Computed values

According to optB86b-vdW, AlB2-type ZrB2 (P6/mmm) (+1% biaxial strain in the (10-10) plane, other dimensions held) has a density of states within about 0.2 eV of the Fermi level of 0.104 states/eV per atom, an energy relative to the unstrained cell of 3.756 meV/atom and a mean in-plane stress, positive in tension of 5.958 GPa.

At the GGA-PBE level, HfTiCP (P3m1) shows a density of states within about 0.2 eV of the Fermi level of 0.583 states/eV per atom and a mean Fermi velocity of 2.923 10⁵ m/s.

According to GGA-PBEsol, delta-Ni2Al3 (P-3m1) (at 6 GPa) has a density of states within about 0.2 eV of the Fermi level of 0.254 states/eV per atom, a Drude plasma energy (mean over directions) of 5.494 eV, a Drude plasma energy (in the basal plane) of 5.881 eV, a Drude plasma energy (along c) of 4.623 eV, a resistivity times mean free path, ρλ (mean over directions) of 13.06 10⁻¹⁶ Ω m² and a resistivity times mean free path, ρλ (in the basal plane) of 11.45 10⁻¹⁶ Ω m².

According to GGA-PBE, NiRuHfSi2 (I-4m2) has a density of states within about 0.2 eV of the Fermi level of 0.465 states/eV per atom.

At the GGA-PBE level, NaCl-type zinc sulfide (remark: doubtful) shows a density of states within about 0.2 eV of the Fermi level of 0.112 states/eV per atom.

At the GGA-PBE level, AuLuGe (P6_3mc) (+3% biaxial strain in the (0001) plane) shows a density of states within about 0.2 eV of the Fermi level of 0.158 states/eV per atom.

According to GGA-PBE, C15 Ru2La has a density of states within about 0.2 eV of the Fermi level of 1.329 states/eV per atom.

At the PW91 level, In3Pt2 (P-3m1) shows a density of states within about 0.2 eV of the Fermi level of 0.260 states/eV per atom.

At the GGA-PBEsol level, TaSiC2 (P-4m2) shows a density of states within about 0.2 eV of the Fermi level of 0.509 states/eV per atom, a mean Fermi velocity of 4.053 10⁵ m/s, a shear modulus (Hill average) of 58.73 GPa, a Young's modulus (Hill average) of 160.8 GPa, an elastic constant C11 of 357.9 GPa and an elastic constant C12 of 93.89 GPa.

According to GGA-PBEsol, NiB (nickel monoboride) (Pnma) has a density of states within about 0.2 eV of the Fermi level of 0.404 states/eV per atom, a shear modulus (Hill average) of 121.4 GPa, a Young's modulus (Hill average) of 318.2 GPa, a Poisson's ratio (Hill average) of 0.310, a longitudinal speed of sound in a polycrystal of 7.763 km/s and a transverse speed of sound in a polycrystal of 4.069 km/s.

At the GGA-PBE level, AlCuAg (F-43m) shows a density of states within about 0.2 eV of the Fermi level of 0.395 states/eV per atom and a mean Fermi velocity of 11.16 10⁵ m/s.

At the GGA-PBE level, HfZrB2 (P4/mmm) shows a density of states within about 0.2 eV of the Fermi level of 0.572 states/eV per atom and a mean Fermi velocity of 6.446 10⁵ m/s.

At the GGA-PBE level, Mo2Ti (I4/mmm) shows a density of states within about 0.2 eV of the Fermi level of 0.807 states/eV per atom, a mean Fermi velocity of 4.730 10⁵ m/s, a shear modulus (Hill average) of 86.58 GPa, a Young's modulus (Hill average) of 226.2 GPa, an elastic constant C11 of 382.3 GPa and an elastic constant C12 of 98.73 GPa.

According to GGA-PBEsol, Pd (palladium) (at 5 GPa) has a density of states within about 0.2 eV of the Fermi level of 2.081 states/eV per atom, a mean Fermi velocity of 3.054 10⁵ m/s, a Drude plasma energy (mean over directions) of 7.646 eV and a resistivity times mean free path, ρλ (mean over directions) of 3.978 10⁻¹⁶ Ω m². As measured, Pd (Fm-3m) at ambient pressure has a plasma energy of 6.5 eV (crystalline, Drude range up to 0.16 eV, damping 0.16 eV, optical).

According to GGA-PBEsol, SnPd2Lu (Fm-3m) has a density of states within about 0.2 eV of the Fermi level of 0.438 states/eV per atom, a mean Fermi velocity of 5.716 10⁵ m/s, a shear modulus (Hill average) of 31.89 GPa, a Young's modulus (Hill average) of 88.58 GPa, an elastic constant C11 of 155.5 GPa and an elastic constant C12 of 121.7 GPa.

According to LDA (VWN), rock-salt cadmium oxide (remark: doubtful) has a density of states within about 0.2 eV of the Fermi level of 0.046 states/eV per atom.

According to r²SCAN, Al3NiAgIr (P4mm) has a density of states within about 0.2 eV of the Fermi level of 0.232 states/eV per atom.

According to GGA-PBEsol, NaAg2 (Fd-3m) (+1.5% biaxial strain in the (001) plane, other dimensions held) has a density of states within about 0.2 eV of the Fermi level of 0.279 states/eV per atom, a Drude plasma energy (mean over directions) of 5.999 eV, a Drude plasma energy (in the basal plane) of 6.016 eV, a Drude plasma energy (along c) of 5.963 eV, a resistivity times mean free path, ρλ (mean over directions) of 13.75 10⁻¹⁶ Ω m² and a resistivity times mean free path, ρλ (in the basal plane) of 13.62 10⁻¹⁶ Ω m².

According to GGA-PBEsol, InTaS2 (P-6m2) has a density of states within about 0.2 eV of the Fermi level of 0.329 states/eV per atom and a mean Fermi velocity of 4.803 10⁵ m/s.

According to GGA-PBEsol, TaSb2 (C2/m) has a density of states within about 0.2 eV of the Fermi level of 0.139 states/eV per atom, a shear modulus (Hill average) of 79.38 GPa, a Young's modulus (Hill average) of 193.2 GPa, a Poisson's ratio (Hill average) of 0.217, a longitudinal speed of sound in a polycrystal of 4.550 km/s and a transverse speed of sound in a polycrystal of 2.736 km/s.

At the GGA-PBEsol level, SnAgMg (F-43m) (on the lattice of MgCuSn) shows a density of states within about 0.2 eV of the Fermi level of 0.314 states/eV per atom and a mean Fermi velocity of 10.88 10⁵ m/s.

At the r²SCAN level, Al2YSi2 (P-3m1) shows a density of states within about 0.2 eV of the Fermi level of 0.306 states/eV per atom, a Drude plasma energy (mean over directions) of 4.728 eV, a Drude plasma energy (in the basal plane) of 5.676 eV, a Drude plasma energy (along c) of 1.619 eV, a resistivity times mean free path, ρλ (mean over directions) of 17.65 10⁻¹⁶ Ω m² and a resistivity times mean free path, ρλ (in the basal plane) of 12.47 10⁻¹⁶ Ω m².

According to r²SCAN, VTaN2 (P-6m2) (on the lattice of TaNbN2) (remark: doubtful) has a density of states within about 0.2 eV of the Fermi level of 0.068 states/eV per atom.

At the MS2 level, LaGe2 (lanthanum digermanide) (P6/mmm) shows a density of states within about 0.2 eV of the Fermi level of 0.660 states/eV per atom and a mean Fermi velocity of 5.653 10⁵ m/s.

According to GGA-PBEsol, W2Co (Fm-3m) has a density of states within about 0.2 eV of the Fermi level of 1.415 states/eV per atom, a mean Fermi velocity of 3.676 10⁵ m/s, a Drude plasma energy (mean over directions) of 6.727 eV and a resistivity times mean free path, ρλ (mean over directions) of 5.779 10⁻¹⁶ Ω m².

According to PBEsol+SOC, B2 OsTi (on the lattice of TiMo) has a density of states within about 0.2 eV of the Fermi level of 0.215 states/eV per atom.

At the DFT-LDA level, half-Heusler MgNiSb (F-43m) shows a density of states within about 0.2 eV of the Fermi level of 0.454 states/eV per atom and a mean Fermi velocity of 7.049 10⁵ m/s.

According to r²SCAN, MoTi (Pm-3m) (on the lattice of TiRu) has a density of states within about 0.2 eV of the Fermi level of 1.496 states/eV per atom, a mean Fermi velocity of 4.695 10⁵ m/s, a Drude plasma energy (mean over directions) of 9.277 eV and a resistivity times mean free path, ρλ (mean over directions) of 3.522 10⁻¹⁶ Ω m².

According to GGA-PBEsol, hcp zinc (at 10 GPa) has a density of states within about 0.2 eV of the Fermi level of 0.217 states/eV per atom, a mean Fermi velocity of 11.31 10⁵ m/s, a Drude plasma energy (mean over directions) of 8.362 eV, a Drude plasma energy (in the basal plane) of 7.548 eV, a Drude plasma energy (along c) of 9.788 eV and a resistivity times mean free path, ρλ (mean over directions) of 9.717 10⁻¹⁶ Ω m². Experimentally, Zn (P63/mmc) at ambient pressure has a plasma energy of 10 eV and a plasma energy of 10.01 eV.

According to PBEsol+SOC, B2 WMo (Pm-3m) has a density of states within about 0.2 eV of the Fermi level of 0.511 states/eV per atom and a mean Fermi velocity of 6.300 10⁵ m/s.

According to AM05, NiAl (nickel monoaluminide) (P4/mmm) (on the lattice of NiCu) has a density of states within about 0.2 eV of the Fermi level of 0.404 states/eV per atom, a mean Fermi velocity of 6.019 10⁵ m/s, a largest spin moment on one atom of 0.000 μB, a Drude plasma energy (mean over directions) of 6.995 eV, a Drude plasma energy (in the basal plane) of 5.857 eV and a Drude plasma energy (along c) of 8.842 eV.

According to PW91, In (I4/mmm) (+4.5% shear strain between [001] and [100]) has a density of states within about 0.2 eV of the Fermi level of 0.459 states/eV per atom, a mean Fermi velocity of 14.18 10⁵ m/s, an energy relative to the unstrained cell of 1.060 meV/atom and a shear stress of 0.329 GPa.